Computed values

| Compound | Symmetry | System | Method | Result |
|---|---|---|---|---|
| Sn6Ge5Si5 | No. 156 | (0001) biaxial strain, ε = +2% | PET-OMat-S+D3(BJ) (machine-learned potential) | energy relative to the unstrained cell 7.195 meV/atom; mean in-plane stress, positive in tension 2.094 GPa |
| Na2CaHfTe4 | No. 10 | (010) biaxial strain, ε = -1% | PBEsol | energy relative to the unstrained cell 1.192 meV/atom; mean in-plane stress, positive in tension -0.656 GPa |
| Ca3ScAu4 | P4/mmm | -3% biaxial strain in the (001) plane | PET-MAD-S 1.6 (machine-learned potential) | energy relative to the unstrained cell 12.47 meV/atom; mean in-plane stress, positive in tension -2.967 GPa |
| Zr4In2AlGa | No. 65 | (001) biaxial strain, ε = -1% | PET-OMat-S (machine-learned potential) | energy relative to the unstrained cell 2.036 meV/atom; mean in-plane stress, positive in tension -1.590 GPa |
| C6H11NO5 | No. 1 | [010] axis strained by +1.5%, remaining dimensions unchanged | rVV10 | energy relative to the unstrained cell 0.289 meV/atom; uniaxial stress, positive in tension 0.731 GPa |
| PdCu4 | No. 84 | (001) biaxial strain, ε = -2.4% | MEAM (force field) | energy relative to the unstrained cell 5.770 meV/atom; mean in-plane stress, positive in tension -3.423 GPa |
| KRuO3 | No. 148 | (0001) biaxial strain, ε = +3% | PBEsol | energy relative to the unstrained cell 21.71 meV/atom; mean in-plane stress, positive in tension 8.362 GPa |
| Al5BNP3As2 | No. 6 | +2% biaxial (100) strain at constant perpendicular cell length | r2SCAN | energy relative to the unstrained cell 9.945 meV/atom; mean in-plane stress, positive in tension 4.354 GPa |